{"compound": "cubic indium monophosphide", "space_group": "No. 216", "system": "carbon on the phosphorus site adjacent to cadmium on the indium site, charge -1, spin 1/2, about C3v symmetry, nucleus: In with 1 C at 2.23 Å and 3 P at 2.59 to 2.61 Å, 2.23 Å from the atom with the most spin, mean of 3 alike", "method": "HSE", "remark": "the isotropic part lacks core polarization", "A_iso(¹¹⁵In) [MHz]": -180, "¹¹⁵In anisotropic HF coupling A_aniso (A∥ = A_iso + 2A_aniso) [MHz]": -4.34}
{"compound": "bixbyite indium sesquioxide", "system": "tin on the indium site adjacent to an oxygen interstitial, charge 0, spin 1/2, on the In site with 6 O at a mean 2.19 Å, about C1 symmetry, nucleus: In with 6 O at 2.11 to 2.22 Å, 2.11 Å from the atom with the most spin", "method": "PBEsol on HSE06 geometries", "remark": "this charge is never the stable one; the isotropic part lacks core polarization", "A_iso(¹¹⁵In) [MHz]": -50.0, "¹¹⁵In anisotropic HF coupling A_aniso (A∥ = A_iso + 2A_aniso) [MHz]": -1.04}